Computed values

an antipolar Pbca Hf0.5Zr0.5O2 (211) slab in vacuum (2 cation layers) (Miller indices referred to a 10.0 × 5.2 × 5.1 Å cell, alternating Hf and Zr planes, clean surface) was studied in one-shot HSE06 on r²SCAN+rVV10 orbitals and geometries (remark: not checked against measurements; it may have no barrier to the lower form; only metastable; the k-mesh can miss a band edge), where its electron affinity (from the bulk band edge, face with the higher vacuum level) equals 2.45 eV and its electron affinity (from the bulk band edge, face with the lower vacuum level) equals 2.41 eV.
Within one-shot HSE06 on r²SCAN+rVV10 orbitals and geometries, an antipolar Pbca HfO2 (201) slab in vacuum (12 cation layers) (orientation given in the axes of a 10.0 × 5.2 × 5.0 Å cell, both faces clean) (remark: not checked against measurements; the k-mesh can miss a band edge) is found to have an electron affinity (from the bulk band edge, mean of both faces) of 1.04 eV.
a free-standing (101) film of 8 cation layers cut from polar orthorhombic (Pca21) ZrO2 (polar axis c, in-plane lattice relaxed, with areas as cut, with 1 × (OH⁻ added on the positive face and H⁺ added on the negative face) per 37 Å² cell) was studied in r²SCAN+rVV10 (remark: not checked against measurements; sensitive to the arrangement of H; the k-mesh can miss a band edge), where its electron affinity (from the bulk band edge, polarization's positive face) equals 1.81 eV and its electron affinity (from the bulk band edge, polarization's negative face) equals 1.89 eV.
an unsupported 16-cation-layer slab model of the rutile (P42/mnm) TiO2 (001) surface (bare surfaces) was studied in r²SCAN+rVV10 (remark: not checked against measurements; the k-mesh can miss a band edge), where its electron affinity (from the bulk band edge, mean of both faces) equals 3.75 eV.